First-principles data

formula; space group; case; lab value; theory; remark; result
Li2Lu2Pd2PbSi; R3m, no. 160; -; -; PBEsol; -; cell volume per atom 17 Å³/atom
yttrium scandium aluminum oxide (Y2ScAlO6); R-3, no. 148; uniaxial [0001] strain of -1.6%; -; PBEsol; -; average strain perpendicular to the loading direction 0.219 %
cesium potassium palladium selenide (CsKPdSe2); Imm2, no. 44; -; -; PBEsol; -; cell volume per atom 29 Å³/atom
TiP-type HfAs; P63/mmc; +1% biaxial strain in the (0001) plane; -; mBEEF; -; density of states within about 0.2 eV of the Fermi energy 0.300 states/eV per atom
Nb7Ru intermetallic; Im-3m, no. 229; uniaxial [001] strain of +1.5%; -; r2SCAN; -; "theoretical density 8.990 g/cc; mean nearest-neighbour distance 2.825 angstrom; minimum first-shell distance around Ru 2.825 angstrom; maximum distance from Ru to its first-shell neighbors 2.825 angstrom; average strain perpendicular to the loading direction -0.473 %"
NbPd6Cu intermetallic; Cmmm, no. 65; P4/mmm-ordered; -; r2SCAN; -; "unit cell dimension a 5.526 angstrom; lattice parameter b 5.537 angstrom; unit-cell edge length c 7.710 angstrom; theoretical density 11.19 g/cc; mean nearest-neighbour distance 2.744 angstrom"
PdIn2F5; P4/mmm; -1% biaxial strain in the (001) plane; -; LAK; -; calculated VBM–CBM gap 0.0 eV
V2Fe3Ni4 intermetallic; C2/m, no. 12; -; -; r2SCAN; doubtful; net spin moment 0.7 Bohr magnetons per atom
Pb4GeS5; I4, no. 79; biaxially strained by -2.4% in the (001) plane; -; mTASK; -; calculated VBM–CBM gap 1.5 eV
tristrontium diarsenide; Immm, no. 71; -; -; PBEsol; -; cell volume per atom 39 Å³/atom
Ni5Au3 intermetallic; Cmmm, no. 65; -; -; SevenNet-0 (machine-learned potential); -; compression modulus 175 GPa
copper chromate; Cmcm, no. 63; +1.6% uniaxial deformation along [100], cell otherwise fixed; -; HSE06; -; net spin moment 0.2 Bohr magnetons per atom
Mg3HgZn4Te8; P3m1; -; -; PBEsol; -; ΔHf -0.5 eV/atom
chromium bismuth telluride (Cr2BiTe6); P-31m, no. 162; AFM, alternating (0001) planes; -; HSE06; -; calculated VBM–CBM gap 0.0 eV
ZrGe; Pnma; at 4 GPa; ZrGe (Pnma) at ambient pressure: band gap 0 eV (metallic, no gap); r2SCAN; -; calculated VBM–CBM gap 0.0 eV
Sb2Al3PAs4; Imm2; -; -; PBEsol; -; density of states within about 0.2 eV of the Fermi energy 0.367 states/eV per atom